Simulation summary

r2SCAN+U run on Ba₂YNi₃O₇ (Pmmm) finished: first-neighbor distance r(Ni–O) = 1.84 Å, first-neighbor distance r(Y–O) = 2.39 Å, first-neighbor distance r(Ba–O) = 2.77 Å
r2SCAN+rVV10 shifted to the HSE06 gap run on Rb₂NaLuBr₆ (Fm-3m) finished: long-wavelength index of refraction = 1.75, electronic contribution to the dielectric constant = 3.06, refractive index at a wavelength of 589 nm = 1.78, V_d = 32, photon energy at which the direct absorption coefficient reaches 1 μm⁻¹ = 5.68 eV, calculated absorption onset energy minus bandgap = 0.27 eV